Computed values

| compound | system | functional | remark | thermochemical threshold Eth(0 K) [eV] |
|---|---|---|---|---|
| the gas-phase dissociative ionization e⁻ + RhF4 → RhF3⁺ + F + 2 e⁻ | - | CCSD(T)//ωB97X-D3(BJ) | not checked against measurements; a ground state's spin is unsure | 14.24 |
| the gas-phase dissociative ionization e⁻ + CoHF → CoF⁺ + H + 2 e⁻ | - | r2SCAN-D4//ωB97X-D3(BJ) | not checked against measurements | 11.65 |
| loss of O⁻ from POF2 on gas-phase electron attachment to leave neutral PF2 | - | B2GP-PLYP-D3(BJ)//ωB97X-D3(BJ) | not checked against measurements | 3.68 |
| gas-phase reaction e + CoHF2 → CoF2 + H⁺ + 2e | - | ωB97M-V//ωB97X-D3(BJ) | not checked against measurements | 14.64 |
| electron-impact ion-pair formation from gas-phase C3F3 giving CFCCF⁺ and F⁻ | parent molecule: trifluoropropargyl radical | B2GP-PLYP-D3(BJ)//ωB97X-D3(BJ) | not checked against measurements | 10.07 |
| CrOF⁻ formation by electron attachment to gas-phase CrOF2 with loss of a neutral fluorine atom | - | r2SCAN-D4//ωB97X-D3(BJ) | not checked against measurements | 3.66 |
| gas-phase ion-pair process e⁻ + AlCl(NCO) → AlCl⁺ + NCO⁻ + e⁻ | - | CCSD(T)//ωB97X-D3(BJ) | not checked against measurements | 8.80 |
| gas-phase dissociative electron attachment e⁻ + GaMe(dmae) → Ga(dmae) + CH3⁻ | dmae: 2-dimethylaminoethoxo | r2SCAN-D4//ωB97X-D3(BJ) | not checked against measurements | 1.20 |
| the gas-phase dissociative electron attachment e⁻ + StBu → tBu + S⁻ | parent molecule: tert-butanethiyl radical | PBE0-D3(BJ)//ωB97X-D3(BJ) | not checked against measurements | 0.82 |
| gas-phase ion-pair formation e⁻ + SiEt3Cl → SiEt2Cl⁻ + C2H5⁺ + e⁻ | - | ωB97M-V//ωB97X-D3(BJ) | not checked against measurements | 10.17 |
| gas-phase reaction e + SiHCl3 → SiCl3 + H⁺ + 2e | - | CCSD(T)//ωB97X-D3(BJ) | not checked against measurements | 17.54 |
| RuOF⁻ formation by electron attachment to gas-phase RuO2F with loss of a neutral oxygen atom | - | B2GP-PLYP-D3(BJ)//ωB97X-D3(BJ) | not checked against measurements; a ground state's spin is unsure | 3.19 |
| gas-phase dissociative electron attachment e⁻ + HfCp2Cl2 → HfCpCl2⁻ + Cp | - | PBE0-D3(BJ)//ωB97X-D3(BJ) | not checked against measurements; a ground state's spin is unsure | 3.19 |
| gas-phase dissociative ionization e⁻ + In(allyl)Me2 → InMe2⁺ + allyl + 2 e⁻ | - | r2SCAN-D4//ωB97X-D3(BJ) | not checked against measurements | 7.69 |
| gas-phase dissociative ionization e⁻ + iPr-fmd → (CH3)2CHNCHN⁺ (rearranged) + iPr + 2 e⁻ | parent molecule: the neutral radical of the N,N'-diisopropylformamidinato ligand | r2SCAN-D4//ωB97X-D3(BJ) | not checked against measurements | 9.38 |
| the gas-phase ion-pair formation e⁻ + RuCpCl → RuCp⁺ + Cl⁻ + e⁻ | - | CCSD(T)//ωB97X-D3(BJ) | not checked against measurements; some of this molecule's thresholds have a large triples correction | 7.20 |